HISS gives a Si dangling bond (backed by two Si and one Ge, a centre of the Pb family) near the interface of SiO$_{2}$/Si$_{0.75}$Ge$_{0.25}$(001) strained to Si (0.9 Å into the Si0.75Ge0.25 from interface 1, total charge 0, reaction: Si-H + H2O → Si-OH + H2) (remark: one path at one site in one model; an end point may not be fully relaxed; the reactants have a lower arrangement; not checked against measurements) an E$_{rel}$ of the initial state (ref. charge-neutral passivated site alone and free H$_{2}$O) of 0.17 eV.